Calculated properties

1. monoclinic CaAg2Cu9 (space group C2/m), neutral silver antisite on the copper site (Ag_{Cu}) (site 1 of 3), cell size N_atoms = 36: r²SCAN electronic density of states near the Fermi level (within about 0.4 eV) 0.312 states/eV per atom
2. CoPtNiCuAl4 (space group I4mm): r²SCAN electronic density of states near the Fermi level (within about 0.4 eV) 0.238 states/eV per atom, spin polarization near the Fermi level 11.89 %, maximum local spin moment 1.301 μ_B, energy relative to the composition-weighted average of Co2NiCuAl4 and Pt2NiCuAl4 in their P4mm forms -32.92 meV atom⁻¹
3. trigonal LaAuAs (space group P3m1), neutral vacant lanthanum site (Va_{La}), cell size N_atoms = 27: HSE electronic density of states near the Fermi level (within about 0.4 eV) 0.342 states/eV per atom
4. hexagonal Fe3Sn: vdW-DF-cx electronic density of states near the Fermi level (within about 0.4 eV) 0.723 states/eV per atom, spin polarization near the Fermi level -19.88 %, maximum local spin moment 2.392 μ_B [experiment: ordered moment 2.27 μB (D0_19, for Fe, 77 K)]
5. orthorhombic Nb7Mo5 (space group Cmmm), tungsten incorporated on the molybdenum sublattice (W_{Mo}) (next to 4 Mo and 4 Nb), 1 out of 10: HSE electronic density of states near the Fermi level (within about 0.4 eV) 0.699 states/eV per atom
6. Zr2Fe3Ni (space group P63/mmc), neutral Zr vacancy, 36-atom cell: BEEF-vdW (remark: doubtful) electronic density of states near the Fermi level (within about 0.4 eV) 1.004 states/eV per atom, spin polarization near the Fermi level 1.44 %, total spin magnetic moment of the cell 0.478 μ_B, maximum local spin moment 1.773 μ_B
7. tetragonal BaMn2PAs (space group I4mm): r2SCAN+rVV10 (remark: doubtful: the cells may be in different spin or electronic states, so their differences needn't come from the stated change) electronic density of states near the Fermi level (within about 0.4 eV) 0.793 states/eV per atom
8. tetragonal TiZnIn2 (space group P4/mmm), manganese incorporated on the titanium sublattice (Mn_{Ti}), 12.5% Mn doping: HSE (remark: doubtful: the cells may be in different spin or electronic states, so their differences needn't come from the stated change) electronic density of states near the Fermi level (within about 0.4 eV) 0.277 states/eV per atom